Computed values

According to LDA, monoclinic ZrS₃ (No. 11) has an average volume per atom of 20 Å³/atom.